First-principles data

Formula  Space group  Case  Theory  Remark  Result
Sc2RhZn  Fm-3m, #225  -  optB86b-vdW  -  near-Fermi-level density of states (DOS, window half-width ≈ 0.2 eV) 0.625 states/eV per atom; average electron speed at the Fermi level 5.284 10⁵ m/s
NbMoSe3Te  Pmn21  sheet, 3 layers  MS-PBEl  -  near-Fermi-level density of states (DOS, window half-width ≈ 0.2 eV) 0.765 states/eV per atom
cubic ZrPt3 (111)  -  9.2 Å thick  TASK  doubtful  near-Fermi-level density of states (DOS, window half-width ≈ 0.2 eV) 0.432 states/eV per atom
Ti2Nb3N5 (110)  I4/mmm, #139  6.5 Å thick  HSE06  -  near-Fermi-level density of states (DOS, window half-width ≈ 0.2 eV) 0.403 states/eV per atom
Ti6NO (10-11)  P-31c, #163  8.0 Å thick  r2SCAN+D3(BJ)  -  near-Fermi-level density of states (DOS, window half-width ≈ 0.2 eV) 0.901 states/eV per atom
ZrVTe4  P2/m, #10  freestanding sheet, layer count 1  LDA  doubtful  near-Fermi-level density of states (DOS, window half-width ≈ 0.2 eV) 0.643 states/eV per atom; spin polarization around the Fermi energy 66.76 %
PdAuAg  -  film, in (100) orientation,, thickness t ≈ 9 Å (ordered-cell indices), Cu substitution at the outermost Ag sites  r2SCAN  -  near-Fermi-level density of states (DOS, window half-width ≈ 0.2 eV) 0.350 states/eV per atom
AuGeTe4  -  film, in (100) orientation,, thickness t ≈ 10 Å (ordered-cell indices), S substitution at the outermost Te sites  optB88-vdW  doubtful  near-Fermi-level density of states (DOS, window half-width ≈ 0.2 eV) 0.436 states/eV per atom
SrAgCu  P-6m2  -  HSE06  -  near-Fermi-level density of states (DOS, window half-width ≈ 0.2 eV) 0.323 states/eV per atom; average electron speed at the Fermi level 8.671 10⁵ m/s
Au2Ag6Sb (010)  Immm, #71  8.7 Å thick  WC  -  near-Fermi-level density of states (DOS, window half-width ≈ 0.2 eV) 0.282 states/eV per atom
Mg4La5Al (110)  P4/mmm, #123  10.9 Å thick  r2SCAN  -  near-Fermi-level density of states (DOS, window half-width ≈ 0.2 eV) 0.946 states/eV per atom
WIr (110)  P4/mmm, #123  11.7 Å thick  PBEsol  -  near-Fermi-level density of states (DOS, window half-width ≈ 0.2 eV) 0.724 states/eV per atom